Calculations on triclinic LiSiAsO5 in P-1, #2 with HSE yield a calculated band gap of 5.8 eV.

Calculations on tetragonal CdBe3Te4 in I-42m, #121 with TASK yield a calculated band gap of 2.9 eV.

With r²SCAN, we obtain for HfTi2O in Cmmm a calculated band gap of 0.0 eV.

Calculations on LiTaSe2 in R-3m with HSE yield a calculated band gap of 1.1 eV.